Task: estimate the RPBE result for Ti cluster with 5 atoms on Cu(100) (lowest total energy among the structures sampled, no cluster-surface reaction) (remark: the same calculation in r2SCAN+rVV10 missed its lab check).
Answer: E_b/n relative to isolated adatoms (positive = attractive) 0.81 eV, dissociation energy for loss of one atom as an isolated adatom 0.86 eV, formation energy per metal atom (reference: bulk metal) 0.93 eV, energy released per atom on forming the adsorbed cluster from free gas-phase atoms (positive if exothermic) 3.89 eV and fragmentation energy into adsorbed clusters of 3 and 2 atoms 1.09 eV

Q: What does optB88-vdW//r²SCAN+rVV10 give for the reaction InCp → In* + C5H5* (InCp = (cyclopentadienyl)indium) on a-Al2O3 with a surface OH coverage of 7.2 per nm² (surface cell area 1.11 nm²) (remark: r2SCAN+rVV10 missed its lab check on barriers; a higher saddle may lie on the way; one patch of a glass that a learned potential made; other bonds change too; the slab has a lower form)?
A: The transition-state energy relative to the separated reactants is -0.08 eV.